First-principles data

Task: estimate the HSE06 result for B7AsP6 in C2, #5.
Answer: calculated lowest direct bandgap 2.42 eV and calculated E_gap with SO coupling 1.92 eV

Q: What does r²SCAN+U give for V2BeO6 in P-1, #2?
A: The incompressibility is 28 GPa.

Task: estimate the r²SCAN result for the Hf7PdO16 (201) surface in P1, #1.
Answer: specific surface energy 1.38 J/m2

Q: What does r²SCAN+rVV10, against HSE06's band edges give for Ge on As's site in Be2AsBr in I-42d?
A: The acceptor ionization energy is 1.49 eV, the deepest defect energy level (above the VBM or below the CBM, whichever is closer) is 1.48 eV, the acceptor PL peak energy is 0.97 eV and the classical capture barrier is 0.45 eV.

Task: estimate the the study of adsorption in HSE06+D4 (starting from r²SCAN's structures) result for the MoO3 (001) surface in P2_12_12_1, #19.
Answer: E_ads(H) from HSE06+D4 -1.09 eV

Q: What does r²SCAN give for Pt4YK in F-43m, #216?
A: The net magnetization is 0.00 μB per atom.

Q: What does r²SCAN give for Pt2CsGe in P6_3/mmc, #194?
A: The specific surface energy of the easiest face in its most favourable termination is 0.15 J/m2 and the electron work function for the energetically most favorable surface orientation and termination is 2.13 eV.

Task: estimate the r²SCAN result for Ag5F in P-3m1, #164.
Answer: net magnetization 0.00 μB per atom

Q: What does r²SCAN+rVV10 give for Al2InAgAs2S2 in P-4m2, #115?
A: The V/N is 23.1 Å^3/atom.

Task: estimate the r²SCAN result for Co3Mn2Ge in P-3m1, #164.
Answer: largest atomic magnetic moment 3.18 Bohr magnetons, magnetic polarization J 1.53 T, unsigned degree of spin polarisation at E_F 89 % and lowest energy among non-FM spin configurations, referenced to FM 55 meV per magnetic atom

Task: estimate the r²SCAN+U result for the Co2Ni7O10 (1-13) surface in P-1, #2.
Answer: ionisation energy 5.21 eV

Q: What does RPA, on RPBE's structures give for the (110) surface of Fe3Pd in Fm-3m?
A: The RPA adsorption energy of H is -0.39 eV.

Task: estimate the r²SCANh result for FrRb11O12C12N12 in C2, #5.
Answer: net magnetization 0.00 μB per atom

Task: estimate the r²SCAN result for AlMoGe in Fdd2, #43.
Answer: V/N 14.9 Å^3/atom

Task: estimate the DD-RSH-CAM, as a correction to r²SCAN+rVV10 result for the AlVP4O14 (-111) surface in P-1, #2 (remark: about 0.3 eV less on a face of like energy).
Answer: DD-RSH-CAM ionization potential 12.58 eV and DD-RSH-CAM electron affinity 8.43 eV

Q: What does r²SCAN give for Hf2In2Sc2N3 in P-3m1, #164?
A: The V/N is 15.2 Å^3/atom.

Task: estimate the HSE06 result for Hf2MgCaO6 in Pmc2_1, #26.
Answer: calculated lowest direct bandgap 6.31 eV and calculated E_gap with SO coupling 6.28 eV

Task: estimate the HSE06 result for W3La2O12 in C2/c, #15.
Answer: calculated lowest direct bandgap 5.47 eV, mass per unit volume 6.50 g/cm^3 and formation energy with respect to competing phases -19 meV/atom
As measured, it has a density of 6570 kg/m³.

Q: What does r²SCAN give for CoIrGe in Pnma (remark: the magnetic order is undecided)?
A: The largest atomic magnetic moment is 1.60 Bohr magnetons, the magnetic polarization J is 0.45 T, the unsigned degree of spin polarisation at E_F is 42 % and the lowest energy among non-FM spin configurations, referenced to FM is 3 meV per magnetic atom.

Q: What does r²SCAN give for Cs8BaTi2O9 in P-1?
A: The elastic shear modulus is 8 GPa and the E-modulus is 22 GPa.

Q: What does r²SCAN give for L12 Pd3Au in Pm-3m?
A: The V/N is 15.6 Å^3/atom.

Task: estimate the PBEsol result for Pd4In3Ge in R3.
Answer: mass per unit volume 10.33 g/cm^3, formation energy with respect to competing phases 13 meV/atom and DOS at E_F 0.21 per eV per atom

Q: What does r²SCAN give for the AgPN2 (301) surface in I-42d, #122 (remark: may be polar)?
A: The specific surface energy is 1.71 J/m2.

Task: estimate the r²SCAN result for Y2CoIn in P4/mmm.
Answer: ΔH_f -0.40 eV/atom

Task: estimate the r²SCAN result for Ti2ZnO in P63/mmc.
Answer: incompressibility 155 GPa

Task: estimate the HSE06 result for In2CaS4 in Pnma, #62.
Answer: calculated band gap E_g 2.97 eV
In the lab, In2CaS4 (Fd-3m) shows an optical gap of 2.03 eV (powder, direct, hydrothermal microspheres, UV-Vis DRS Tauc plot).

Q: What does r²SCAN+rVV10 give for GaKOS in Cmcm, #63?
A: The V/N is 18.8 Å^3/atom.

Q: What does r²SCAN give for CdAg4O5 in I4/m, #87?
A: The ΔH_f is -0.27 eV/atom.

Q: What does r²SCAN give for the (-111) surface of Mg5Ta4O15 in P1?
A: The specific surface energy is 1.39 J/m2.

Task: estimate the DD-RSH-CAM result for LuCs3H6 in P-1, #2.
Answer: calculated electronic band gap from the dielectric-dependent range-separated hybrid DD-RSH-CAM 5.32 eV

Q: What does r²SCAN+rVV10 give for the LiTlBaMgP2O12S (0001) surface in P-3, #147?
A: The E_vac − E_VBM (semilocal DFT) is 7.37 eV and the electron affinity χ from a semilocal functional is 4.92 eV.

Task: estimate the r²SCAN+rVV10 result for CeTeCl in Pnma, #62.
Answer: ΔH_f -2.23 eV/atom